First-principles data

MACE-MPA-0 (machine-learned potential) gives Cd4Zn3S6Se (R3m) a lowest optical phonon at the zone centre (negative if imaginary) of 23.05 cm⁻¹.

HSE06+D3(BJ) gives Ti2TaS5Se (P3m1) (at 6 GPa) a density of states within about 0.2 eV of the Fermi level of 0.226 states/eV per atom.

r2SCAN gives SrLaNi2Sb2 (P-3m1, no. 164) a volume of 25 Å³/atom.

HSE06+D3(BJ) predicts that In4Se3S (Pm, no. 6) has a computed band gap of 1.2 eV.

rSCAN predicts that ScSeF (C2/m, no. 12) (remark: doubtful) has a mean electron effective mass of 0.99 m_e.

WC gives RhIn2 (P4/mmm, no. 123) (remark: doubtful: it includes the strain energy of another functional's geometry) a formation energy of -0.3 eV/atom.

HSE12s gives Co4HfNbSi4 (Cmmm, no. 65) (+2.4% axial strain along [100] at fixed cross-section) a computed band gap of 0.0 eV.

PBEsol predicts that Hg5Se3Te2 (R3m, no. 160) has a shear modulus (Hill average) of 13.71 GPa, a Young's modulus (Hill average) of 37.47 GPa, an elastic constant C11 of 69.69 GPa, an elastic constant C12 of 37.09 GPa, an elastic constant C13 of 32.86 GPa and an elastic constant C33 of 75.94 GPa.

LDA predicts that Ti4PtCu (P4/mmm, no. 123) (remark: doubtful: it includes the strain energy of another functional's geometry) has a formation energy of -0.4 eV/atom.

HSEsol gives Mo2Sn3Si (Fmm2) a volume of 19 Å³/atom.

PBEsol predicts that Ga2NP (P3m1, no. 156) has a lattice constant a of 3.503 Å, a lattice constant c of 5.842 Å, a density of 4.933 g/cm³, a mean distance to the nearest neighbour of 2.064 Å, a shortest distance from Ga to its first shell of neighbours of 1.955 Å and a longest distance from Ga to its first shell of neighbours of 2.355 Å.

r2SCAN gives Sr4CaCdO6 (C2/m) a mean electron effective mass of 0.42 m_e.

vdW-DF3-opt2 gives LiF (lithium fluoride) (I4/mmm, no. 139) a lowest optical phonon at the zone centre (negative if imaginary) of 174.4 cm⁻¹.

PBEsol+D3(BJ) gives B3As2Sb (I-4m2, no. 119) (+2% biaxial strain parallel to (001)) a computed band gap of 0.6 eV.

HSE06 predicts that TaAgPtNi (I-4m2, no. 119) (remark: doubtful: it includes the strain energy of another functional's geometry) has a formation energy of -0.2 eV/atom.

r2SCAN gives Pt6AgSb (Fm-3m, no. 225) a formation energy of -0.1 eV/atom.